Simulation summary

Q: What does rev-vdW-DF2 on r²SCAN+rVV10 geometries give for one N2 molecule in MgSiO$_3$ glass (at one cell's bottleneck, in a ring of 3 Mg, 3 Si and 6 O atoms, centred 1.32 Å from the nearest atom of the undisturbed glass, closest contact N to Mg 2.33 Å) (remark: not checked against measurements; a learned potential made the glass; bonds of the glass change; a lower path may be missing; the top is approximate, as no saddle converged)?
A: The barrier to permeation (highest point of the easiest path through the glass, relative to the free gas) is 3.45 eV and the barrier to diffusion (highest point of the easiest path through the glass, relative to the lowest site) is 3.30 eV.

Q: What does r²SCAN+rVV10 give for one triplet O2 molecule in amorphous TiSi2O6 (at one cell's bottleneck, in a ring of 2 Ti, 4 Si and 6 O atoms, centred 1.97 Å from the nearest atom of the undisturbed glass, closest contact O to O 2.52 Å) (remark: not checked against measurements; a learned potential made the glass; the search can miss sites where the gas takes an electron or reacts)?
A: The barrier to permeation (highest point of the easiest path through the glass, relative to the free gas) is 0.68 eV, the barrier to diffusion (highest point of the easiest path through the glass, relative to the lowest site) is 1.00 eV and the zero-point correction to the barrier to permeation is 0.05 eV.

Q: What does PBE0-D3(BJ) on r²SCAN+rVV10 geometries give for one He atom in borosilicate glass with an atomic ratio B:Si = 4:15 (modeled as Si$_{30}$B$_8$O$_{72}$) (at one cell's bottleneck, in a ring of 6 Si, 2 B and 8 O atoms, centred 2.07 Å from the nearest atom of the undisturbed glass, closest contact He to O 2.26 Å) (remark: not checked against measurements; the glass is a bond-switching model)?
A: The barrier to permeation (highest point of the easiest path through the glass, relative to the free gas) is 0.27 eV and the barrier to diffusion (highest point of the easiest path through the glass, relative to the lowest site) is 0.31 eV.

Task: estimate the r²SCAN on r²SCAN+rVV10 geometries result for one Kr atom in Ga$_2$O$_3$ glass (at one cell's bottleneck, in a ring of 6 Ga and 6 O atoms, centred 1.96 Å from the nearest atom of the undisturbed glass, closest contact Kr to O 2.52 Å) (remark: not checked against measurements; a learned potential made the glass; bonds of the glass change; the barrier is only a lower bound for its path; a lower path may be missing).
Answer: barrier to permeation (highest point of the easiest path through the glass, relative to the free gas) 5.10 eV and barrier to diffusion (highest point of the easiest path through the glass, relative to the lowest site) 3.50 eV

Task: estimate the rev-vdW-DF2 on r²SCAN+rVV10 geometries result for one H2O molecule in Na$_2$Si$_2$O$_5$ glass (at one cell's bottleneck, in a ring of 1 Na, 6 Si and 7 O atoms, centred 1.18 Å from the nearest atom of the undisturbed glass, closest contact H to O 1.43 Å) (remark: not checked against measurements; a learned potential made the glass; bonds of the glass change; for the intact gas, which may also react with the glass; one of the path's saddles is unconfirmed, so the barrier may be too low; a lower path may be missing).
Answer: barrier to permeation (highest point of the easiest path through the glass, relative to the free gas) 0.40 eV and barrier to diffusion (highest point of the easiest path through the glass, relative to the lowest site) 1.58 eV

Q: What does r²SCAN+rVV10 give for one N2 molecule in Nb$_2$O$_5$ glass (at one cell's bottleneck, in a ring of 5 Nb and 5 O atoms, centred 1.98 Å from the nearest atom of the undisturbed glass, closest contact N to O 2.29 Å) (remark: not checked against measurements; a learned potential made the glass; bonds of the glass change)?
A: The barrier to permeation (highest point of the easiest path through the glass, relative to the free gas) is 2.60 eV, the barrier to diffusion (highest point of the easiest path through the glass, relative to the lowest site) is 2.55 eV and the zero-point correction to the barrier to permeation is 0.07 eV.

Task: estimate the PBE0-D3(BJ) on r²SCAN+rVV10 geometries result for one H2 molecule in SnO$_2$ glass (at one cell's bottleneck, in a ring of 4 Sn and 4 O atoms, centred 1.82 Å from the nearest atom of the undisturbed glass, closest contact H to O 1.87 Å) (remark: not checked against measurements; a learned potential made the glass; bonds of the glass change; for the intact gas, which may also react with the glass).
Answer: barrier to permeation (highest point of the easiest path through the glass, relative to the free gas) 1.93 eV and barrier to diffusion (highest point of the easiest path through the glass, relative to the lowest site) 1.71 eV

Q: What does r²SCAN on r²SCAN+rVV10 geometries give for one NH3 molecule in amorphous GeS2 (at one cell's bottleneck, centred 2.23 Å from the nearest atom of the undisturbed glass, closest contact N to Ge 2.23 Å) (remark: not checked against measurements; a learned potential made the glass; a lower path may be missing)?
A: The barrier to permeation (highest point of the easiest path through the glass, relative to the free gas) is 0.17 eV and the barrier to diffusion (highest point of the easiest path through the glass, relative to the lowest site) is 1.07 eV.

Q: What does rev-vdW-DF2 on r²SCAN+rVV10 geometries give for one Ar atom in amorphous MgAl2O4 (at one cell's bottleneck, in a ring of 4 Al, 1 Mg and 5 O atoms, centred 1.29 Å from the nearest atom of the undisturbed glass, closest contact Ar to Al 2.23 Å) (remark: not checked against measurements; a learned potential made the glass; bonds of the glass change; a lower path may be missing)?
A: The barrier to permeation (highest point of the easiest path through the glass, relative to the free gas) is 5.52 eV and the barrier to diffusion (highest point of the easiest path through the glass, relative to the lowest site) is 3.61 eV.

Q: What does r²SCAN+rVV10 give for one H2 molecule in ZrSiO$_4$ glass (at one cell's bottleneck, in a ring of 5 Zr, 2 Si and 7 O atoms, centred 1.37 Å from the nearest atom of the undisturbed glass, closest contact H to O 1.92 Å) (remark: not checked against measurements; a learned potential made the glass; bonds of the glass change)?
A: The barrier to permeation (highest point of the easiest path through the glass, relative to the free gas) is 0.93 eV, the barrier to diffusion (highest point of the easiest path through the glass, relative to the lowest site) is 1.07 eV and the zero-point correction to the barrier to permeation is 0.19 eV.

Task: estimate the r²SCAN+rVV10 result for one H2 molecule in silicon-rich amorphous SiN:H network in which H makes up 13% of the atoms (Si$_{52}$N$_{56}$H$_{16}$ cell) (at one cell's bottleneck, centred 1.35 Å from the nearest atom of the undisturbed glass, closest contact H to H 1.55 Å) (remark: not checked against measurements; the glass is a bond-switching model; what the saddle joins is unconfirmed; a lower path may be missing; the top is approximate, as no saddle converged).
Answer: barrier to permeation (highest point of the easiest path through the glass, relative to the free gas) 2.12 eV, barrier to diffusion (highest point of the easiest path through the glass, relative to the lowest site) 2.22 eV and zero-point correction to the barrier to permeation 0.19 eV

Q: What does rev-vdW-DF2 on r²SCAN+rVV10 geometries give for one triplet O2 molecule in TiO$_2$ glass (at one cell's bottleneck, centred 1.35 Å from the nearest atom of the undisturbed glass, closest contact O to Ti 2.16 Å) (remark: not checked against measurements; a learned potential made the glass; bonds of the glass change; the search can miss sites where the gas takes an electron or reacts; what the saddle joins is unconfirmed; the gas is partly an ion, which semilocal DFT favours; some of the gas's spin passes to the glass; the barrier is only a lower bound for its path; a lower path may be missing; the top is approximate, as no saddle converged)?
A: The barrier to permeation (highest point of the easiest path through the glass, relative to the free gas) is 3.32 eV and the barrier to diffusion (highest point of the easiest path through the glass, relative to the lowest site) is 2.59 eV.

Task: estimate the r²SCAN on r²SCAN+rVV10 geometries result for one H2 molecule in amorphous organosilica (SiCOH) with a quarter of its siloxane linkages replaced by Si-CH$_2$-Si (represented by Si$_{32}$C$_{16}$O$_{48}$H$_{32}$) (at one cell's bottleneck, in a ring of 8 Si, 2 C and 6 O atoms, centred 2.17 Å from the nearest atom of the undisturbed glass, closest contact H to H 2.06 Å) (remark: not checked against measurements; the glass is a bond-switching model).
Answer: barrier to permeation (highest point of the easiest path through the glass, relative to the free gas) 0.40 eV and barrier to diffusion (highest point of the easiest path through the glass, relative to the lowest site) 0.46 eV